Calculated properties

We ran r2SCAN on BaYMn4P4 (barium yttrium manganese phosphide) [P4/mmm, no. 123] (at 4.5 gigapascals) and found that its magnetic moment is 0.78 Bohr magnetons per atom.
When intermetallic CrAg3 [Pm-3m, no. 221] is calculated with r2SCAN, the heat of formation is 0.16 eV atom⁻¹.
When B19 TiPd (-1% [001] uniaxial strain) is calculated with PBEsol, the computed bandgap energy is 0.00 eV.
When WNb2S6 (tungsten niobium sulfide) [P-6m2, no. 187] is calculated with r2SCAN, the N(E) within ~0.2 eV of EF is 0.580 states/eV per atom.